Computed values

Crystal	Space group	Case	Functional	Remark	Result	experiment
trigonal In3GaSe3S	P3m1	-	PBE+D3(BJ)	-	ΔHf -0.51 eV atom⁻¹	-
orthorhombic MnFe2Pd4Co5	Pmm2	-	SevenNet-l3i5 (machine-learned potential)	-	arithmetic mean of the Voigt and Reuss shear moduli 59.99 GPa; Young's modulus (Voigt–Reuss–Hill average) 161.9 GPa; Poisson's ratio (Voigt–Reuss–Hill average) 0.349; longitudinal sound speed in the polycrystalline material 5.199 km s⁻¹; isotropic aggregate VS 2.501 km s⁻¹; elastic Debye temperature θD 357.9 K	-
rhombohedral AgCuPdSn	R3m	at a pressure of 9 GPa	DFT-PBEsol	-	mean density of states in a window of roughly ±0.2 eV centred on EF 0.314 states/eV per atom	-
monoclinic TiWO5	Cc	-	PET-MAD-S 1.6 (machine-learned potential)	-	bulk modulus B0 110 GPa	-
NbOTe	-	atomically thin sheet	DFT-PBE	-	mean density of states in a window of roughly ±0.2 eV centred on EF 1.051 states/eV per atom	-
paraelectric lithium metaniobate	-	biaxially strained by -1% in the (0001) plane	HSE06@PBE	-	theoretical direct band gap 4.577 eV	unstrained LiNbO3 (R3c): smallest direct gap 4.0 eV (single crystal, 298 K, direct transition)
GeSi2O6	C222	-1.5% uniaxial strain along [001]	PBE+D3(BJ)	-	ΔE vs. the undeformed cell 0.679 meV atom⁻¹; uniaxial stress σ (positive in tension) -0.977 GPa	-
trigonal CdMgSSe	P3m1	-	MACE-MPA-0 (machine-learned potential)	-	average volume per atom 26.7 Å³ per atom	-
tetragonal Cu2CdTiTe4	I-42m	uniaxially strained by -0.5% along [110]	DFT-PBE	-	average volume per atom 29.6 Å³ per atom	-
monoclinic Ni3Cu3Sn2	Pm	uniaxially strained by +1.5% along [001], zero transverse strain	DFT-PBEsol	-	theoretical band gap Eg 0.00 eV	-
monoclinic NiTi	P2_1/m	biaxially strained by -1.5% in the (010) plane	DFT-PBE	-	lowest zone-center optical phonon frequency (negative if imaginary) 153.7 cm⁻¹	-
Ge2SiN4	Cc	+2.25% shear strain between [010] and [001]	DFT-r2SCAN	-	conduction-band effective mass 0.30 m_e	-
TlGaTe2	P4/mmm	-	DFT-PBEsol	-	mean density of states in a window of roughly ±0.2 eV centred on EF 0.579 states/eV per atom; average vF 5.066 10⁵ m/s	-
hexagonal NaZnCO3F	P-6m2	-	DFT-r2SCAN	-	ΔHf -1.89 eV atom⁻¹	-
Sc2InGaO6	R3	-	DFT-r2SCAN	-	orientationally averaged effective hole mass (harmonic average) 1.504 m_e	-
hexagonal CrMoB4	P-6m2	-	DFT-PBEsol	-	ΔHf -0.46 eV atom⁻¹	-
rhombohedral HgZnSSe	R3m	uniaxially strained by -3.6% along [0001]	DFT-r2SCAN	-	average volume per atom 23.9 Å³ per atom	-
monoclinic LaLuTa2O8	C2	biaxially strained by -1.2% in the (100) plane	DFT (LDA)	doubtful	orientationally averaged effective hole mass (harmonic average) 2.259 m_e	-
tetragonal AgAl3	P4/mmm	biaxially strained by -2% in the (001) plane	EAM (force field)	-	lowest zone-center optical phonon frequency (negative if imaginary) 94.70 cm⁻¹	-
tetragonal NbZr2CN2	I4mm	-	DFT-r2SCAN	-	mean density of states in a window of roughly ±0.2 eV centred on EF 0.306 states/eV per atom	-
ZrPtS2Se2	-	atomically thin sheet	WC	doubtful	E_vac − E_VBM 5.91 eV	-
WMo3SSe7	-	atomically thin sheet, isotropic in-plane strain of -2%	PBE+SOC	-	theoretical band gap Eg 1.40 eV	-
rhombohedral Pr2TiAlO6	R-3	uniaxially strained by -1% along [0001]	DFT-PBE	-	largest atomic spin magnetic moment 2.123 μB	-
lead diiodide	-	atomically thin sheet	DFT-PBEsol	-	a 4.538 Å; mean nearest-neighbor separation 3.214 Å; vertical height h between the lowest and highest atoms 3.724 Å	-